At the r2SCAN+U+rVV10 level, orthorhombic RbV4Cl11 [Pmma] shows an electrons per atom (filled shells, Rb 4p) of 6.0, a band centre from the Fermi level (filled shells, Rb 4p) of -10.60 eV, an electrons per atom (filled shells, V 3d) of 3.5, a band centre from the Fermi level (filled shells, V 3d) of -2.07 eV, an electrons per atom (filled shells, Cl 3p) of 5.5 and a band centre from the Fermi level (filled shells, Cl 3p) of -3.78 eV.
According to HSE06, Rb2NbI2Cl4 [Fmmm] has a sizes of the largest moments within atomic spheres (Nb) of 0.62 μB.
At the r2SCAN level, monoclinic Ni8GeAs2 [C2/m] shows a mean Bader charge (Ni) of 0.04 e, a mean Bader charge (Ge) of 0.15 e and a mean Bader charge (As) of -0.23 e.
According to r2SCAN+U, orthorhombic ThPu2F11 [Ibam] has a calculated whole band gap of the insulating spin of 6.14 eV.
According to r2SCAN, hexagonal ZrOsGe [P-62m] has an elastic constant (C11) of 361 GPa, an elastic constant (C12) of 137 GPa, an elastic constant (C13) of 157 GPa, an elastic constant (C33) of 297 GPa and an elastic constant (C44) of 114 GPa.
At the r2SCAN level, Zr6BSb2 [P-62m] shows an absorption of a small sphere in water (400 to 700 nm) of 14 μm²/μm³ and an absorption of a small sphere in water (700 to 1350 nm) of 4.0 μm²/μm³.
At the r2SCAN level, rhombohedral NaYZn(SO4)3 [R3c] shows a nearest neighbours (S–O) of 1.47 Å, a nearest neighbours (Zn–O) of 2.09 Å, a nearest neighbours (Y–O) of 2.17 Å and a nearest neighbours (Na–O) of 2.36 Å.
According to r2SCAN, tetragonal ScPd2Cu [P4/mmm] has a unscreened plasma energy of free electrons of 2.79 eV, a lowest plasmon of 9.49 eV, a sunlight absorbed by an opaque piece of 42 %, a daylight through a 10 nm film of 13 %, a width of hyperbolic range of 0.00 eV and a mean interband ε2 from 800 to 2500 nm of 25.